When trigonal Al<sub>2</sub>Cr<sub>3</sub>MoC<sub>2</sub> [P3m1] ((10-10)-plane biaxial strain: +1%) is calculated with PBEsol, the DOS near E<sub>F</sub> (about ±0.2 eV) is 0.780 states/eV per atom, the strain energy is 3.105 meV atom⁻¹ and the average of the two in-plane principal stresses (tension taken as positive) is 4.203 GPa.
When PdUZn4 [F-43m, No. 216] is calculated with PBEsol+SOC, the DOS near E<sub>F</sub> (about ±0.2 eV) is 1.405 states/eV per atom, the maximum atom-resolved spin moment is 2.076 Bohr magnetons and the max. abs. orbital moment on a single atom is 2.704 Bohr magnetons.
We ran r2SCAN on orthorhombic CoNiPtSi3 [No. 25] (+0.5% biaxial strain in the (100) plane) and found that its DOS near E<sub>F</sub> (about ±0.2 eV) is 0.518 states/eV per atom, its strain energy is 0.148 meV atom⁻¹ and its average of the two in-plane principal stresses (tension taken as positive) is 0.416 GPa.
When TaCoGe2 [P4/nmm] (on the lattice of HfCoGe2) is calculated with r2SCAN, the DOS near E<sub>F</sub> (about ±0.2 eV) is 0.499 states/eV per atom, the polycrystalline shear modulus in the Voigt-Reuss-Hill approximation is 83.17 GPa, the aggregate Young's modulus Y (VRH) is 205.4 GPa, the elastic modulus C<sub>11</sub> is 226.9 GPa, the elastic modulus C<sub>12</sub> is 85.37 GPa and the elastic modulus C<sub>13</sub> is 82.66 GPa.
We ran PBEsol on orthorhombic GeSiC<sub>3</sub> [Imm2] (P = 7.5 GPa) and found that its DOS near E<sub>F</sub> (about ±0.2 eV) is 0.076 states/eV per atom.
We ran PBEsol on tetragonal Pt<sub>5</sub>Fe<sub>3</sub>Mn<sub>2</sub> [P4/mmm] (at the lattice parameters of Mn<sub>2</sub>Fe<sub>3</sub>Ni<sub>5</sub>) (remark: doubtful) and found that its DOS near E<sub>F</sub> (about ±0.2 eV) is 1.097 states/eV per atom, its spin polarization around the Fermi energy is -7.52 %, its polycrystalline shear modulus in the Voigt-Reuss-Hill approximation is 284.5 GPa, its aggregate Young's modulus Y (VRH) is 723.3 GPa, its elastic modulus C<sub>11</sub> is 1189 GPa and its elastic modulus C<sub>12</sub> is 170.6 GPa.
We ran PBEsol on tetragonal Co<sub>4</sub>Pd [I4/m] (remark: doubtful) and found that its DOS near E<sub>F</sub> (about ±0.2 eV) is 1.029 states/eV per atom and its spin polarization around the Fermi energy is -72.16 %.
When rhombohedral GaIrFe<sub>6</sub> [R-3m] is calculated with PBEsol, the DOS near E<sub>F</sub> (about ±0.2 eV) is 0.816 states/eV per atom, the spin polarization around the Fermi energy is -27.15 %, the polycrystalline shear modulus in the Voigt-Reuss-Hill approximation is 75.30 GPa, the aggregate Young's modulus Y (VRH) is 201.2 GPa, the elastic modulus C<sub>11</sub> is 362.4 GPa and the elastic modulus C<sub>12</sub> is 148.7 GPa.
When tetragonal RhYC [P4<sub>2</sub>/mmc] (at the lattice parameters of YCoC) is calculated with LDA, the DOS near E<sub>F</sub> (about ±0.2 eV) is 0.479 states/eV per atom.
We ran PBEsol on V4CrCo3 [P4/mmm] (+1% biaxial strain in the (001) plane) and found that its DOS near E<sub>F</sub> (about ±0.2 eV) is 1.007 states/eV per atom, its spin polarization around the Fermi energy is 51.02 %, its maximum atom-resolved spin moment is 1.195 Bohr magnetons, its strain energy is 2.212 meV atom⁻¹ and its average of the two in-plane principal stresses (tension taken as positive) is 3.083 GPa.
We ran PBEsol on tetragonal Ag<sub>3</sub>Ti<sub>2</sub> [I4/mmm] and found that its DOS near E<sub>F</sub> (about ±0.2 eV) is 0.959 states/eV per atom, its spin polarization around the Fermi energy is -2.79 %, its elastic modulus C<sub>11</sub> is 128.2 GPa, its elastic modulus C<sub>12</sub> is 140.9 GPa, its elastic modulus C<sub>13</sub> is 114.9 GPa and its elastic modulus C<sub>33</sub> is 168.3 GPa.
When monoclinic Sb<sub>2</sub>Ga<sub>2</sub>Se<sub>3</sub>Te<sub>3</sub> [P2/m] (+5.4% [010]/[100] shear strain) is calculated with LDA, the DOS near E<sub>F</sub> (about ±0.2 eV) is 0.347 states/eV per atom.